## a-Si₀.₈₄Ca₀.₁₆O₀.₄₅N₀.₉₂
r²SCAN with HSE06's shift results
remark: a learned potential made the glass
theoretical Tauc gap: 4.765 eV
index of refraction (n) for 633 nm light: 1.866